DFT results

Crystal  Symmetry  Case  Theory  Remark  Result
AgPbSr  P-62m  -  r²SCAN  -  elastic constant C33 57.60 GPa; elastic constant C44 22.84 GPa; Poisson's ratio (Hill average) 0.290; longitudinal speed of sound in a polycrystal 2.953 km/s; transverse speed of sound in a polycrystal 1.607 km/s; elastic Debye temperature 175.2 K
LaPd4Ga  Cmmm  -  r²SCAN  -  volume 18 Å³ per atom
Cd3ZnS3Te  P3m1  +1% uniaxial strain along [11-20]  N12  -  theoretical band gap 0.0 eV
HfS6TaV  R-3  R-3 order with 100% unlike pairs  GAM  doubtful: it includes the strain energy of another functional's geometry  formation energy -0.7 eV per atom
C14N2H6SeS  P1  at 3 GPa  ωB97X  -  theoretical smallest direct gap 6.745 eV
AlAsIn2P2  P3m1  -1.6% biaxial strain in the (0001) plane  HSE06  -  electron effective mass 0.11 electron masses
AlAuHfPd  F-43m  -  LDA  -  formation energy -0.7 eV per atom
CsSbSr  P63/mmc  -  PBEsol+D3  -  theoretical smallest direct gap 0.836 eV
gray As  R-3m  -  vdW-DF3-opt2  -  lowest optical phonon at the zone centre (negative if imaginary) 175.2 cm⁻¹
Ba3CdO4  Amm2  on the lattice of Ba3PbO4  PBEsol  -  onset of strong absorption (10 per μm) 2.358 eV; reflectance at 589 nm 17.99 %; refractive index at 589 nm 2.409; extinction coefficient at 589 nm 0.359; refractive index at 193 nm 2.122; extinction coefficient at 193 nm 0.863
Ba3Cu6Ge2Si  C2/m  -  PBEsol  -  volume 21 Å³ per atom
Co2Fe2Ni2Pt  C2/m  -  MACE-MPA-0 (machine-learned potential)  -  formation energy -0.1 eV per atom
Fe5MnSi2  P-4m2  -  AM05  -  magnetic moment 0.9 μB per atom
Co3Ga2SnGe  C2/c  spins ferromagnetic  BEEF-vdW  -  magnetic moment 0.2 μB per atom
Zr2AgAuHg4  Amm2  -  SOGGA  -  density of states within about 0.2 eV of the Fermi level 0.547 states/eV per atom
FNbO3Tl2  I4mm  -0.5% uniaxial strain along [100]  HSE06  -  theoretical band gap 2.9 eV